Formula  Space group  System  Functional  Remark  Result
aqueous cleavage of the Si-H bond of Si(OSiH3)3-H (a cluster model of silicon's native oxide) by water (helped by ethylenediamine)  -  3 extra explicit H2O, [etchant] = 1 M, associative pathway  LC-ωPBE-D3(BJ)/SMD//B3LYP-D4  this method missed its lab check; the change with temperature is unreliable  log10 of the per-bond transition state theory rate in s⁻¹ at 80 °C in 1 M etchant 2.3
gas-phase silylation Ru(Me-amd)2(CO)2 + SiH2Cl2 → Ru(Me-amd)(SiHCl2)(CO)2 + HMe-amd  -  HMe-amd: N,N'-dimethylacetamidine, Me-amd: N,N'-dimethylacetamidinate  PBE0-D3(BJ)//ωB97X-D3(BJ)  not checked against measurements; part of the path wasn't followed, so the barrier may be higher  activation enthalpy at 298 K relative to the separated reactants on the singlet surface 31.6 kJ/mol
surface reaction Ru(chd)(CO)3* -> Ru(cyclo[CH2CHCHCHCHCH])(CO)3* + H* on the (10-15) surface of Ru precovered with 5.9 CO per nm²  -  1.69 nm² cell, chd: 1,3-cyclohexadiene  RPBE//rev-vdW-DF2  the barrier may be far too high, as the path may not begin at the reactant's lowest pose; the clean surface was searched harder than the layer; it binds differently on the clean surface; the clean surface's cell may differ in width  transition-state destabilisation relative to the clean surface, both energies referenced to the gas (positive = less stable) 1.94 eV
MgZnO2  Pmc21  Pb on Zn's site, an ordered alloy  r²SCAN with HSE06 band edges  a further charge may be stable  highest stable charge q 2 e; minimum stable charge q_min 0.00 e
zincblende InP  No. 216  Sc_In center, charge state q = 0  r²SCAN + T-matrix  not checked against measurements  lowest resonance frequency in phonon scattering from the phase shifts, including broad resonances 2.9 THz
bare (110)-oriented Mo  -  band of the C-O stretch of CO bonded to W (2 modes per cell) at the reacting site after the step W(CO)6 → W(CO)5* + CO*, cell covering 1.1 square nanometres  r²SCAN+rVV10  such values missed their lab check in r2SCAN+rVV10; the product may have lower forms  intensity-weighted harmonic frequency ΣI_iω_i/ΣI_i 2093 cm⁻¹
amorphous multicomponent oxide with In, Ga and Zn cations in a mole ratio of 1:4:1  -  O atom (bonded to 2 In and 2 Ga; to 2 In and 1 Ga without the defect; 3.20 Å from the defect) at interstitial H (charge -1; as H on metal; nearest metals Ga at 1.8 Å, In at 1.9 Å, Ga at 2.2 Å, Ga at 3.2 Å and Ga at 3.3 Å)  r2SCAN  such values missed their lab check; a learned potential made the glass; usually not the lowest form at this charge; includes a lasting rearrangement of the glass  C_Q(¹⁷O) 2.69 MHz; asymmetry η_Q of the quadrupole coupling tensor 0.33
beta-Si3N4  No. 176  (V_N + Ti_Si) complex, N site with 3 Si ligands, mean bond length 1.74 Å, net spin moment 0 μB when the charge is -1 and 1 μB when it is -2, metastable geometry at charge -1  r2SCAN  such barriers missed their lab check, and real ones can be far lower  classical barrier for electron capture at charge state -1 (configuration-coordinate diagram) 0.61 eV; activation barrier for capture of an electron at charge -1, Marcus model 0.55 eV
F GB diffusion in fcc Rh (along the Σ3(111)[1-10] STGB)  -  -  r2SCAN  this method missed its lab check  E_seg relative to the most stable bulk Rh site (negative = bound) -0.16 eV
amorphous InGaZnO4 generated with a cooling rate of 270 K/ps  -  Ga atom (bonded to 4 O; 3.79 Å from the defect) at an O vacancy (charge +2; the missing O was bonded to 1 In, 1 Ga and 1 Zn; nearest metals Zn at 1.9 Å, In at 2.2 Å, Zn at 2.5 Å, Ga at 3.1 Å and Zn at 3.4 Å)  r2SCAN  such values missed their lab check; a learned potential made the glass; includes a lasting rearrangement of the glass  C_Q (e²qQ/h) of ⁷¹Ga 14.0 MHz; asymmetry η_Q of the quadrupole coupling tensor 0.83
amorphous In-Ga oxide (In:Ga = 3:1)  -  13 O atoms (those within 4 Å of the defect) at interstitial H (charge -1; as H on metal; nearest metals Ga at 1.7 Å, In at 2.3 Å, Ga at 2.9 Å, Ga at 3.2 Å and In at 3.3 Å)  r2SCAN  not checked against measurements; a learned potential made the glass; usually not the lowest form at this charge; without the cell's charged background, about 0.2 eV higher per unit of positive charge  mean initial-state chemical shift in O 1s binding energy with respect to the same sites in the defect-free host -0.13 eV
gas-phase dissociative ionization e⁻ + Se(OH)(OtBu) → Se(OtBu)⁺ + OH + 2 e⁻  -  -  PBE0-D3(BJ)//ωB97X-D3(BJ)  not checked against measurements  reaction threshold energy from thermochemistry at 0 K 10.92 eV
amorphous HfO2 on an amorphous In2O3 substrate  -  O atom (bonded to 1 H at 1.01 Å and 3 In at 2.18 to 2.28 Å; bonded to the added H; 3.8 Å into the amorphous In2O3 from the interface) at an In vacancy with added 3 H (charge 0; 3.4 Å into the amorphous In2O3 from the interface) in a stack  HSE06  one small model of the interface; includes a wider rearrangement of the stack  oxygen partial atomic charge (IAO scheme, ground state) -0.76 e
aluminum substituted on the zirconium site at the 180° domain wall on (100) in ferroelectric Pca2_1 ZrO2  -  tetragonal order retained and polar layers in registry across the DW, defect charge -1, site (0, 0, 0) of the nonpolar reference cell, 1 defect/51 Å² of DW, DW propagation by intra-tetrahedral O displacement  HSE06 on r²SCAN+rVV10 geometries  not checked against measurements; the fixed cell favours places midway through a step; depends on the cell's width; uncorrected for its images' field, which can attract the wall  E_a for domain-wall motion past the defect (overall, easy direction) 0.306 eV; overall energy barrier for the domain wall to pass the defect, harder direction 0.313 eV
amorphous multicomponent oxide with In, Ga and Zn cations in a mole ratio of 2:1:2  -  In atom (bonded to 5 O at 2.04 to 2.30 Å), melt-quench model no. 5, without defects  HSE06 on r²SCAN geometries  such values missed their lab check, which had only other elements; a learned potential made the glass; the sign means little, as η is near 1  ¹¹⁵In NQCC (C_Q) -259 MHz
bare (111)-oriented Cu  -  band of the antisymmetric Mo-O stretch of O bonded to Cu and Mo (one mode per cell) at the reacting site after the step MoO2Cl2 → MoO2Cl* + Cl*, cell covering 0.9 square nanometres  PBEsol  not checked against measurements; the product may have lower forms  IR intensity per cell with the field normal to the surface 0.0 km/mol
C on O's site with added H near the interface of amorphous Al2O3 on amorphous InGa3Zn2O8  -  5.9 Å into the amorphous InGa3Zn2O8 from interface 1  HSE06  one site in one model; shallow levels aren't counted; the passivant doesn't stay bonded at the defect; includes a wider rearrangement of the stack; its depth differs with its charge  stable defect charge from VBM to CBM of amorphous InGa3Zn2O8 7 e
Pt(111) (clean surface)  -  ordered monolayer of the phosphonic acid C4H11O3P (R-PO(OH)2 → RPO3* + H2, R = butyl), 4.28 molecules/nm², 2 per cell  rev-vdW-DF2  -  gauche defect count of the molecular tails 0 per cell; avg. no. of bonds to substrate 3 per molecule; mean bond length between adsorbate O and surface Pt 2.07 angstrom
monoclinic HfO2  P21/c  Mg on Hf's site next to Sc on Hf's site, in its lowest form at each charge  r2SCAN  the supercell may bias an open shell's anisotropy; not checked against measurements  slope of the defect formation energy versus biaxial strain in the (001) plane (tensile positive) for charge state 0 5 meV/%; slope of defect formation energy vs. axial tensile strain, uniaxial stress in the [100] direction, q = 0 -63 meV/%
Zr–O bond-breaking reaction of Zr(OH)3-OZr(OH)3 (ZrO2 cluster model) in water with NH2OH as the O-nucleophile  -  3 additional explicit H₂O, etchant at 1 mol L⁻¹, path starting with binding of the new group at the metal center  ωB97M-V/C-PCM//B3LYP-D4  this method missed its lab check; the change with temperature is unreliable; the metal has fewer neighbors than in many solids, so may react far more easily than its film; the metal may hold too few waters; ωB97M-V's barriers on metals are below measured ones; forms with a further bridge, which can be much lower, were left out  log10 of the per-bond transition state theory rate in s⁻¹ at 80 °C in 1 M etchant 3.1
reaction of Mo(NH2)3Cl2 with NH3 to form Mo(NH2)4Cl and HCl in the gas phase  -  -  PBE0-D3(BJ)//ωB97X-D3(BJ)  the same calculation in ωB97M-V missed its lab check on transition metals' reaction enthalpies  Δ_rH(298 K) 79.1 kJ/mol
amorphous multicomponent oxide with In, Ga and Zn cations in a mole ratio of 2:3:1  -  O atom (bonded to 2 Ga and 1 Zn; 3.28 Å from the defect) at an O vacancy (charge 0; the missing O was bonded to 2 In and 1 Ga; nearest metals Ga at 1.5 Å, In at 1.7 Å, In at 2.5 Å, Ga at 2.8 Å and Zn at 3.1 Å)  r2SCAN  not checked against measurements; a learned potential made the glass; with the core hole its sign may differ  initial-state O 1s binding energy relative to the average for oxygen in the defect-free film 0.08 eV; initial-state contribution to the O 1s binding energy shift, referenced to the same atom with no defect present 0.04 eV
TaSi2  No. 180  C bound to the Ta vacancy, C adjacent to 4 Si  PBEsol on rescaled r²SCAN geometries  not checked against measurements  ZPE-uncorrected E_bind(C_i–vacancy) with attraction taken as positive 1.02 eV; C–vacancy binding energy (relative to interstitial C, positive for attraction, with r2SCAN ZPE correction) 1.05 eV
ZrB2  No. 191  Ti_i center  RPBE on r²SCAN geometries  not checked against measurements; may not be converged with the cell's size  E_sol(Ti) vs. bulk Ti 10.85 eV